DFT results

Q: What does r2SCAN + T-matrix and Boltzmann transport give for Ti replacing Si (Ti_Si) in zinc-blende SiC (neutral, 1e20 defects/cm³) (remark: this method missed its lab check; may not be converged in the phonon mesh)?
A: The lattice thermal conductivity κL at 300 K for a boundary mean free path of 20 nm is 31.1 W/m-K, the lattice thermal conductivity κL at 300 K for a boundary mean free path of 100 nm is 71.2 W/m-K and the lattice thermal conductivity κL at 300 K for a boundary mean free path of 1000 nm is 133 W/m-K.

Q: What does PBEsol (partly with r2SCAN force constants) + T-matrix and Boltzmann transport give for interstitial Ni in wurtzite AlN (space group P63mc) (neutral, 1e20 defects/cm³) (remark: the same calculation in r2SCAN missed its lab check)?
A: The lattice thermal conductivity perpendicular to the c axis at 300 K is 138 W/m-K and the c-axis lattice thermal conductivity κL at 300 K is 138 W/m-K.